When 3R-WSe2 (#160) is calculated with optB86b-vdW, the computed direct band gap is 1.61 eV. Experimentally, WSe2 (2H, P63/mmc) has a smallest direct gap of 1.73 eV.
We ran HSE (33% exact exchange) with PBEsol spin-orbit shift on GaSb doped to 10^20.37 cm⁻³ with zinc, grown at 700 °C in 10^−1 bar of hydrogen with the anion chemical potential a fraction 0.8 of the way from the anion-poor to the anion-rich limit, and subsequently annealed at 400 °C and found that its acceptor level measured from the valence-band edge is 0.0106 eV.
When CsSc4Ru2Te (P4/nmm) is calculated with PBE, the maximum local magnetic moment is 0.05 Bohr magnetons, the saturation magnetic polarisation J_s is 0.05 T, the absolute DOS spin polarization at E_F is 66 % and the E(lowest non-FM order) − E(FM) is 9 meV per magnetic atom.
When Cu3PS4 (I-42m) is calculated with r²SCAN+rVV10, the ΔH_f is -0.35 eV atom⁻¹.
We ran HSE (25% exact exchange in Si, 33% in Ge) defect energies in mass action on Si, doped with 10^20.34 cm⁻³ B, grown at 750 °C with 10^0 bar of hydrogen, annealed at 500 °C (remark: an upper limit) and found that its log10(compensating charge concentration [cm^-3]) is 12.
When thallium niobium sulfide (Tl3NbS4) (#217) is calculated with HSE06, the computed electronic band gap is 3.13 eV. In the lab, it shows a band gap of 2.58 eV.
When the (001) face of Ba2ZnPN (#12) is calculated with r²SCAN+rVV10, the E_surf is 0.63 J/m^2.
We ran r²SCAN on the (111) surface of BaPt2As2 (P4/nmm) and found that its WF is 3.68 eV.